First-principles data

We ran r2SCAN on Cs2Bi2ZrO6 [R-3] and found that its D_calc is 6.31 g/cm³ and its cohesive energy of the solid is 4.60 eV per atom. We ran an independent-particle absorption spectrum (r²SCAN+rVV10, shifted to HSE06's gap) on Zn2SbBF4 [P212121] and found that its birefringence at 589 nm is 0.238, its refractive index at 589 nm is 2.16 and its theoretical absorption onset offset E_onset − E_g is 0.22 eV. We ran r²SCAN, from the Fermi surface on Sn3Sb5 [P-3m1] and found that its average unscreened plasma frequency is 3.57 eV. We ran r2SCAN on HgRb2O2 [I4/mmm] and found that its D_calc is 5.44 g/cm³ and its decomposition energy ΔE_d (compound minus competing phases) is -237 meV atom⁻¹.